DFT results

compound & symmetry & case & theory & remark & result \\
\hline
trigonal sodium sulfite (Na2SO3) & P-3 & F_O defect, 1/18 substitution & DFT-LDA & - & total spin moment ms of the cell 1 μB; largest local magnetic moment (spin contribution) 0.630 μB \\
rhombohedral YK3Cl6 & R-3 & I_Cl defect, 1/18 substitution & DFT (PBEsol) & - & unit-cell edge length a 7.814 Å; c-axis length 18.54 Å; average nearest-neighbor distance at the doped site 3.054 Å; change in cell volume per atom 1.768 % \\
α-cristobalite germanium dioxide & P4_12_12 & (100) surface, t_film = 7.5 Å & r2SCAN+rVV10 & - & EA 4.43 eV \\
monoclinic MoW5 & C2/m & (100) surface, t_film = 14.2 Å & DFT (PBEsol) & doubtful: this method may have relaxed the cell to another structure than the given one & surface energy 4.34 J/m² \\
hexagonal CoIr3 & P-6m2 & (11-20) surface, t_film = 6.7 Å & DFT (PBEsol) & - & average nearest-neighbor distance ⟨dNN⟩ 2.505 Å; geometric slab thickness excluding atomic radii 5.173 Å; minimum nearest-neighbour distance 2.422 Å \\
tetragonal Sc2BaAs2 & I4/mmm & (101) surface, t_film = 8.3 Å & vdW-DF-cx & - & calculated E_gap 0.00 eV \\
tetragonal PdTa2 & P4/nmm & B_i^{0} defect, 24-atom cell, Ta-rich growth conditions & r2SCAN meta-GGA & - & E_f 0.44 eV \\
NaAgC2 & P4/mmm & - & MS2 & - & hole conductivity effective mass (directional harmonic mean) 0.946 m_0 \\